First-principles data

Q: What does r2SCAN+rVV10 give for t-Hf0.5Zr0.5O2:Zn (P42/nmc) with 3.12% Zn on the cation sublattice and 1.56% charge-compensating V_O on the O sublattice (epitaxially strained to the (111) plane of the polar phase at 0% biaxial strain, in its own lowest-energy orientation, single Zr16Hf15ZnO63 SQS)?
A: The volume per cation site is 33.37 Å³ and the mean in-plane stress (positive if tensile) is 0.4 GPa.

Task: estimate the ωB97X-D3(BJ) result for the gas-phase ligand-exchange TS for HfCl4 + Al(C2H5)3 → Hf(C2H5)Cl3 + Al(C2H5)2Cl (singlet pathway, elementary step 2 of 2).
Answer: Hf-Cl distance (bond that the reaction breaks) 2.76 Å, Hf-Cl Mayer bond order (bond that the reaction breaks) 0.35, Al-C distance (bond that the reaction breaks) 3.35 Å, Al-C Mayer bond order (bond that the reaction breaks) 0.04, Hf-C distance (bond that the reaction forms) 2.20 Å and Hf-C Mayer bond order (bond that the reaction forms) 1.02

Q: What does r2SCAN give for an O atom (bonded to 3 In and 1 Ga; 3.75 Å from the defect) at interstitial H (charge +1; as a hydroxyl; nearest metals Ga at 2.4 Å, Zn at 2.6 Å, In at 2.7 Å, Ga at 2.8 Å and In at 2.9 Å) in amorphous In-Ga-Zn-O (In:Ga:Zn = 2:2:1) (remark: such values missed their lab check; a learned potential made the glass)?
A: The quadrupole coupling C_Q of ¹⁷O is -2.05 MHz and the field-gradient asymmetry η is 0.79.

Task: estimate the ωB97M-V//ωB97X-D3(BJ) result for the gas-phase fragmentation [VO(OH)]⁺ → [VO]⁺ + OH (remark: not checked against measurements).
Answer: dissociation energy at 0 K 3.60 eV

Q: What does ωB97X-D3(BJ) give for the AlCl3···(CH3)2NNH2 reactant complex on the gas-phase protonolysis pathway to Al(CH3N(CH3)NH)Cl2 + HCl (spin multiplicity 1)?
A: The H-Cl distance (bond that the reaction forms) is 2.77 Å and the H-Cl Mayer bond order (bond that the reaction forms) is 0.03.

Q: What does r2SCAN with semicore states give for an O atom (bonded to 2 In and 1 Zn at 1.94 to 2.07 Å) in amorphous In-Ga-Zn-O (In:Ga:Zn = 10:1:1) (pristine structure from quench run 3) (remark: such values missed their lab check; a learned potential made the glass; the sign means little, as η is near 1)?
A: The quadrupole coupling C_Q of ¹⁷O is 3.60 MHz.

Q: What does ωB97M-V//ωB97X-D3(BJ) give for the gas-phase dissociative ionization e⁻ + CoCp(C2H4) → CoCp⁺ + C2H4 + 2 e⁻ (remark: not checked against measurements)?
A: The thermochemical threshold energy at 0 K is 8.43 eV.

Q: What does RPBE//rev-vdW-DF2 give for the reaction Ru(C2H5)(CO)* → Ru(CO)* + C2H5* on Ru(10-15) (remark: this method puts whole depositions too far uphill)?
A: The reaction energy (each species adsorbed separately) is -0.16 eV.